Simulation summary

When MnC₂N₂SeS in Cm, #8 is calculated with DFT-r2SCAN (remark: not the ground state), the net magnetization is 0.7 μ_B/atom.
We ran B3LYP on MnNi₂O₆ in P-31m, #162 and found that its net magnetization is 0.3 μ_B/atom.
When V₂Co₃ in I4/mmm, #139 is calculated with DFT-PBEsol, the net magnetization is 0.4 μ_B/atom.
When FeRhCu₄ in Amm2, #38 is calculated with vdW-DF-C09, the net magnetization is 0.5 μ_B/atom.
When VTa₅Pt₂ in P-4m2, #115 is calculated with DFT-HSE06, the net magnetization is 0.1 μ_B/atom.
We ran DSH on rhombohedral BiFeO₃ in R3c, #161 ((10-10) plane strained biaxially by +1%) and found that its net magnetization is 0.0 μ_B/atom. Experimentally, BiFeO3 (perovskite) has a saturation moment per atom of 0.01 μB (in a saturating field, 5 K, weak ferromagnetism of canted antiferromagnet, epitaxial film, SQUID magnetometry).
We ran PBEsol+SOC on MnIn in Pm-3m, #221 (remark: not the ground state) and found that its net magnetization is 0.0 μ_B/atom.
When Mn₂Bi in P4/nmm, #129 is calculated with DFT-HSE06 (remark: not the ground state), the net magnetization is 3.0 μ_B/atom.
When MnRhSb in F-43m is calculated with AM05, the net magnetization is 1.1 μ_B/atom. Experimentally, it has a saturation moment per atom of 1.21 μB (C1_b half-Heusler).
When Eu₂O₂Se in P-3m1, #164 (under uniaxial strain of -2% in the [11-20] direction) is calculated with DFT-r2SCAN, the net magnetization is 2.4 μ_B/atom.
We ran DFT-HSE06 on Co₂FeAl in Fm-3m, #225 (-3.6% [001] uniaxial strain, lateral dimensions fixed) and found that its net magnetization is 1.3 μ_B/atom. As measured, unstrained Co2FeAl (Fm-3m) has a saturation moment per atom of 1.32 μB (low temperature compared to Tc, SQUID magnetometry).
We ran BEEF-vdW on L10 MnAl (under uniaxial strain of +0.5% in the [100] direction) and found that its net magnetization is 1.2 μ_B/atom.